| compound | space group | system | functional | remark | result |
|---|---|---|---|---|---|
| hydrogenated amorphous silicon carbonitride (SiCN:H) with 39% H (modelled as Si36N22C28H54) | - | one H2 molecule, at one cell's lowest site, centred 2.2 Å from the nearest atom of the undisturbed glass, closest contact H to H 2.17 Å | r2SCAN+rVV10 | not checked against measurements; the glass is a bond-switching model | E$_{sol}$ (vs. free gas, < 0 if bound) -0.12 eV; zero-point energy (ZPE) contribution to the energy of solution 0.07 eV |
| WBr4 adsorbed on W(110) | - | - | detailed balance with unit sticking on optB88-vdW//rev-vdW-DF2 | the same calculation in rev-vdW-DF2 missed its lab check on binding energies; some starts fell apart, so it may be short-lived | log10(k$_{des}$/s⁻¹) at 200 °C -41.2; log10(k$_{des}$/s⁻¹) at 300 °C -30.8; log10(k$_{des}$/s⁻¹) at 400 °C -23.6 |
| Al | Fm$\bar{3}$m | stretched along [111], otherwise unconstrained | r²SCAN | not checked against measurements; approximate; only a few wavevectors were tested | ideal strength (true stress, limited by phonon instability) 11.6 GPa; engineering strain at which the crystal first becomes unstable in tension 16.7 % |
| diamond cubic Si | Fd-3m | Ti on Si's site, charge -1, spin 1/2, about D2d symmetry, nucleus: Si with 3 Si at 2.33 to 2.34 Å and 1 Ti at 2.50 Å, 2.5 Å from the atom with the most spin, mean of 4 alike | PBEsol on HSE06 geometries | sensitive to the k-mesh | spin density integrated over the atom's Voronoi cell 0.015 electrons |
| oxygen vacancy near the a-HfO$_{2}$/a-InGaZnO$_{4}$ interface | - | 0.8 Å into the amorphous InGaZnO4 from interface 1, total charge +1, reaction: H in the O vacancy → the vacancy + H on a nearby anion | HSE06 + transition-state theory with a kT/h prefactor | one path at one site in one model; may include a change elsewhere in the stack; not checked against measurements | log10(k$_{forward}$ [s⁻¹]), ZPE included, at 125 °C 2.5; log10(k$_{forward}$ [s⁻¹]), ZPE included, at 400 °C 7.0; log10(k$_{rev}$/s⁻¹) with zero-point energy correction at 125 °C 1.5; log10(k$_{rev}$/s⁻¹) with zero-point energy correction at 400 °C 6.4 |
| monoclinic HfO$_{2}$ | P2$_{1}$/c | Ag-for-Hf substitution (Ag$_\text{Hf}$), overall spin moment 0 μB when the defect charge is -1, 1 μB when it is -2 | r²SCAN | the host also self-traps holes; such values missed their lab check | free-to-bound emission linewidth at 0 K (hole capture in charge state -2) 0.44 eV |
| all-amorphous SiO$_{2}$-on-InGaZnO$_{4}$ stack | - | model's 6 O atoms bonded to one In and one Si in the amorphous SiO2 in a stack | PBEsol on HSE06 geometries | atoms' shifts narrowly missed their lab check; one small model of the interface; includes this model's interface dipole | average O 1s binding-energy shift in the initial-state approximation, referenced to the mean of the oxygen atoms inside the amorphous InGaZnO$_{4}$ -1.06 eV; minimum initial-state O 1s core-level shift relative to the mean line inside the amorphous InGaZnO$_{4}$ -1.60 eV; highest initial-state contribution to the oxygen 1s binding-energy shift relative to the mean line inside the a-InGaZnO$_{4}$ -0.38 eV |
| silicon-doped Hf$_{0.5}$Zr$_{0.5}$O$_{2}$ in the polar Pca2_1 phase, Si on 6.25% of cation sites | - | polar-phase (001) in-plane lattice, ε$_{∥}$ = -2%, this phase in its lowest-energy epitaxial orientation, single quasirandom Hf$_{15}$Zr$_{15}$Si$_{2}$O$_{64}$ supercell | GGA-PBEsol | not checked against measurements | shortest axis of the pseudocubic unit cell 4.918 Å; b$_{pc}$ (a$_{pc}$ ≤ b$_{pc}$ ≤ c$_{pc}$) 5.091 Å; longest pseudocubic lattice constant 5.177 Å |